[r2SCAN+rVV10 with HSE06 band edges] rhombohedral bismuth(III) telluride in R-3m, interstitial carbon (C_i) (remark: a lower state may be missing; this method missed its lab check on levels): ZPL energy for electron capture by the -1 charge state = 0.50 eV, relaxation energy for electron capture in charge state -1 = 0.16 eV, mean energy of the phonons coupled to electron capture by a center of charge -1 = 25 meV, S (Huang–Rhys, lower bound) for e⁻ capture at q = -1 = 6.3, classical nonradiative multiphonon (NMP) barrier for electron capture in charge state -1 = 0.19 eV, emission FWHM at 300 K for electron capture in charge state -1 = 0.22 eV
[scalar-relativistic r2SCAN] isolated Si⁰–Ta⁰ atom pair, best candidate found for the electronic ground state: highest occupied orbital eigenvalue ε_H at 1.2 Å = -4.20 eV, highest occupied orbital eigenvalue ε_H at 1.3 Å = -3.80 eV, highest occupied orbital eigenvalue ε_H at 1.4 Å = -3.90 eV, highest occupied orbital eigenvalue ε_H at 1.5 Å = -4.34 eV, highest occupied orbital eigenvalue ε_H at 1.6 Å = -4.38 eV, highest occupied orbital eigenvalue ε_H at 1.8 Å = -4.28 eV
[transition-state theory on r2SCAN+rVV10] bare TiSi2(001) in the C54 phase, reaction Hf(NMe2)4 → C8H23HfN4* + H* (by C-H scission; Hf(NMe2)4 = tetrakis(dimethylamido)hafnium) at a full inhibitor layer of butylphosphonic acid (bound by BuPO3H2 → PC4H10O3* + H*; 3.8 per nm²), less one molecule per cell,, supercell area 1.57 nm², p_gas = 10 Pa (remark: not checked against measurements; the slab has a lower form; with estimated vibrations): log10 of the first-order pre-exponential factor for reaction of the adsorbed species in s⁻¹ at 250 °C = 8.1, log10 of the first-order rate constant for reaction of the adsorbed species, in s⁻¹, at 250 °C = -0.5
[PBE0-D3(BJ)/SMD//B3LYP-D4 with 12 explicit outer waters] the aqueous half-reaction [SnCl(OH)4(H2O)]⁻ + 2 H⁺ + 2 e⁻ ⇌ [SnCl(OH)2]⁻ + 3 H2O (remark: the method's mean absolute error on like measurements is 0.19 V): standard redox potential (vs. SHE) = 0.21 V
[DD-RSH-CAM] rutile GeO2 in P42/mnm, In on Ge's site (remark: the host's gap may be too wide; this method missed its lab check): ε(0/-) − E_v = 1.41 eV, E_c − ε(0/-) = 3.83 eV
[r2SCAN on r2SCAN+rVV10 geometries] amorphous Si36N22C28H54 (SiCN:H, [H] = 39 at.%), reaction Si-N + HF → Si-F + H-N of one molecule with one Si-N bond, a single 1.77 Å bond taken as typical, Si under attack has 1 Si–N and 3 Si–C bonds, leaving N bridges 3 Si with angles of 113° and 119° to the attacked bond (remark: not checked against measurements; the glass is a bond-switching model): ΔE(free molecule + empty glass → pre-reaction complex) = -0.47 eV
[r2SCAN+rVV10] monoclinic P21/c phase of HfO2 with 12.5% of its cations replaced by Y, one adjacent cation plane after another along the c axis of the polar phase, and 3.12% of its O atoms removed for charge neutrality, variable-cell relaxation to zero stress, Hf28Y4O62 supercell: lattice angle β = 98.2 °, cell volume normalized per cation site = 34.79 Å^3
[ωB97M-V//r2SCAN+rVV10] hydroxylated monoclinic HfO2(001), with 7.6 bridging OH per nm², reaction O-H* + Si2Cl6 → O-Si(SiCl3)Cl2* + HCl (first ligand exchange; SiCl3 = trichlorosilyl), 1.06 nm² cell (remark: r2SCAN+rVV10 missed its lab check on barriers; a higher saddle may lie on the way; a lower path may exist): barrier height referenced to the adsorbed state = 1.97 eV, saddle-point energy relative to the separated reactants = -0.43 eV, reverse reaction barrier measured from an intermediate = 1.82 eV, E_a,overall incl. desorption (largest energy increase from any state to a later one) = 1.97 eV
[ωB97M-V//ωB97X-D3(BJ)] the gas-phase ligand exchange ScBr3 + AlCl3 → ScBr2Cl + AlBrCl2 (remark: not checked against measurements): enthalpy change of the reaction at 298 K = 1.6 kJ/mol, Gibbs free energy of reaction at 100 °C and 1 bar = -5.9 kJ/mol, Gibbs free energy of reaction at 200 °C and 1 bar = -8.0 kJ/mol, Gibbs free energy of reaction at 300 °C and 1 bar = -10.0 kJ/mol, Gibbs free energy of reaction at 400 °C and 1 bar = -12.1 kJ/mol
[scalar-relativistic CCSD(T)] isolated Co⁰–Kr⁰ atom pair, lowest state found, referenced to the free atoms (remark: not checked against measurements): potential energy of interaction with the atoms 1.4 Å apart = 18.88 eV, potential energy of interaction with the atoms 1.6 Å apart = 8.117 eV, potential energy of interaction with the atoms 2 Å apart = 2.007 eV, potential energy of interaction with the atoms 2.4 Å apart = 0.778 eV, potential energy of interaction with the atoms 2.6 Å apart = 0.626 eV, potential energy of interaction with the atoms 2.8 Å apart = 0.405 eV
[r2SCAN+rVV10] β-Si3N4(0001) with 6.0 NH2/nm² and 6.0 NH/nm², band of the Si-N stretch of NH2 bonded to Si (mixed with the motion of the slab's own bonds; rock of NH2 bonded to Si; one mode per cell) at the reacting site after the step N-MoF5* + N2H4 → N-MoF4(NHNH2)* + HF (earlier: MoF6 binds at N-H and loses F as HF; one surface proton had also moved), 1.5 nm² surface cell (remark: such values missed their lab check in r2SCAN+rVV10; the product may have lower forms): band position (harmonic approximation) = 900 cm-1, harmonic frequency of the deuterated isotopologue (D replacing H) = 845 cm-1
[CCSD(T)//ωB97X-D3(BJ)] gas-phase dissociation SiHMe2Cl → SiHMeCl + CH3 (remark: not checked against measurements): BDE(0 K) = 3.93 eV
[binary-encounter-Bethe (BEB) theory on Hartree-Fock orbitals with an ωB97M-V threshold] gaseous GaMe2Cl, name: chlorodimethylgallium (remark: not checked against measurements): total ionization cross section at an incident electron energy of 100 eV = 11.6 Å², total ionization cross section at an incident electron energy of 200 eV = 9.21 Å², total ionization cross section at an incident electron energy of 500 eV = 5.53 Å², total ionization cross section at an incident electron energy of 1000 eV = 3.42 Å²
[ωB97X-D3(BJ)] gaseous TaF4(NCO), name: tetrafluoro(isocyanato)tantalum: Ta Hirshfeld charge = 1.01 e, least positive fluorine partial atomic charge (Hirshfeld) = -0.23 e, maximum F partial atomic charge (Hirshfeld) = -0.20 e, Hirshfeld charge on the isocyanato ligand = -0.15 e
[PBE0-D3(BJ)//ωB97X-D3(BJ)] Cl⁻ production by DEA to gas-phase TaCl4(OCH2CF3) with TaCl3(OCH2CF3) as the neutral fragment (remark: not checked against measurements): minimum energy thermochemically required for the reaction at 0 K = 0.35 eV
[B3LYP-D4/C-PCM with no outer waters] aqueous [SnF5(OH)]²⁻, octahedral, singlet: largest harmonic wavenumber = 3794 cm-1
[hybrid DFT (HSE06)] CuAu-I ordered In0.5Ga0.5As in P-4m2, interstitial lithium diffusion, an ordered alloy, path: the lowest for long-range travel within one plane, charge +1 (remark: not checked against measurements): activation barrier for hopping = 0.52 eV
[a collision-limit estimate on r2SCAN-D4//PBE0-D3(BJ)] gas-phase reaction ZnMe(nBu) → ZnMe + nBu (remark: not checked against measurements): log10 of an upper bound on the high-pressure rate constant in s⁻¹ at 200 °C = -10.6, log10 of an upper bound on the high-pressure rate constant in s⁻¹ at 300 °C = -5.5, log10 of an upper bound on the high-pressure rate constant in s⁻¹ at 400 °C = -1.9
[DFT (r2SCAN)] amorphous In-Ga-Zn oxide (In:Ga:Zn = 2:1:2), O atom (bonded to 3 In and 1 Zn; 3.10 Å from the defect) at an O vacancy holding one H (charge -1; as H on metal; the missing O was bonded to 3 In; nearest metals In at 2.1 Å, In at 2.1 Å, In at 2.2 Å, Ga at 3.3 Å and In at 3.3 Å) (remark: such values missed their lab check; a learned potential made the glass; metals trap two of the electrons, and in HSE06 such forms are almost never as stable as charge +1): ¹⁷O quadrupolar coupling constant C_Q = -2.34 MHz, asymmetry parameter η of the electric field gradient tensor = 0.21
[B2GP-PLYP-D3(BJ)//ωB97X-D3(BJ)] gaseous RuI3⁺, quintet, cation of: ruthenium triiodide (remark: the singlet is spin-contaminated, so the true gap may differ much; a ground state's spin is unsure): quintet-to-singlet electronic energy change = 0.05 eV
[r2SCAN+rVV10] ilmenite-structured BiScO3, relaxed to zero stress (remark: not checked against measurements; the ilmenite-type cell's phonons weren't tested): energy relative to perovskite = 310.4 meV per formula unit
[hybrid DFT (HSE06)] monoclinic IGZO (InGaZnO4) in P2/m, vacant indium site (VIn), Ga and Zn ordered in rows, charge 0, spin 1/2, on the In site with 6 O at a mean 2.19 Å, about C1 symmetry, nucleus: O with 2 Ga at 1.87 to 1.91 Å and 1 Zn at 2.00 Å, 2.76 Å from the atom with the most spin (remark: the state is in doubt): PAW-sphere p spin population of the atom = 0.013 electrons
[B3LYP-D4/C-PCM] the second transition state in the aqueous cleavage of the Si-C bond of SiF3-CH3 (a cluster model of a low-k organosilicate) by F⁻, 2 further explicit waters, etchant at 1 mol/L, associative path; at this point: Si-O forms, Si-C breaks and H transfer: Si–C_LG distance (LG: leaving group) = 2.136 Å, unsigned wavenumber of the imaginary mode = 1470 cm-1, incipient Si–O bond length = 1.897 Å, forming bond–leaving group bond angle = 79 °
[r2SCAN+rVV10] one Rh atom on free-standing graphene with a divacancy (remark: not checked against measurements; leaving the opening costs more): cross-layer diffusion barrier starting at the landing site = 0.70 eV